Simulation summary

[DFT-r2SCAN] Co3NiSi4 in R3: principal EFG component V_zz at the Co site = -0.68 ×10²¹ V/m², η_Q(Co) = 0.71, magnitude of C_Q(Co) = 6.89 MHz, highest Co NQR frequency = 1.40 MHz, principal EFG component V_zz at the Ni site = 0.71 ×10²¹ V/m², η_Q(Ni) = 0.00
[DFT-r2SCAN] YMg2Sn2 in Cmcm: principal EFG component V_zz at the Y site = 0.80 ×10²¹ V/m², η_Q(Y) = 0.05
[DFT-r2SCAN] CsReF8 in P4/nmm: principal EFG component V_zz at the Cs site = 7.05 ×10²¹ V/m², η_Q(Cs) = 0.00, magnitude of C_Q(Cs) = 0.584 MHz, highest Cs NQR frequency = 0.125 MHz, principal EFG component V_zz at the Re site = 23.9 ×10²¹ V/m², η_Q(Re) = 0.00
[DFT-r2SCAN] Y4Mg3Ru2 in P2/m: principal EFG component V_zz at the Ru site = -6.90 ×10²¹ V/m², η_Q(Ru) = 0.58, magnitude of C_Q(Ru) = 76.8 MHz, highest Ru NQR frequency = 21.8 MHz
[DFT-r2SCAN] TaCo2B3 in Pnma: principal EFG component V_zz at the Ta site = -5.18 ×10²¹ V/m², η_Q(Ta) = 0.65, magnitude of C_Q(Ta) = 397 MHz, highest Ta NQR frequency = 81.2 MHz
[r2SCAN+U] BaSrMo2O6 in I4/mmm: principal EFG component V_zz at the Ba site = -3.63 ×10²¹ V/m², η_Q(Ba) = 0.00, magnitude of C_Q(Ba) = 20.7 MHz, highest Ba NQR frequency = 10.3 MHz, principal EFG component V_zz at the Sr site = -1.78 ×10²¹ V/m², η_Q(Sr) = 0.00
[DFT-r2SCAN] Sc8Mo in I4/mmm: principal EFG component V_zz at the Mo site = -5.47 ×10²¹ V/m², η_Q(Mo) = 0.00, magnitude of C_Q(Mo) = 2.91 MHz, highest Mo NQR frequency = 0.872 MHz
[r2SCAN+rVV10] C18H14OS2 in P-1: principal EFG component V_zz at the O site = 14.5 ×10²¹ V/m², η_Q(O) = 0.42, magnitude of C_Q(O) = 8.99 MHz, highest O NQR frequency = 2.61 MHz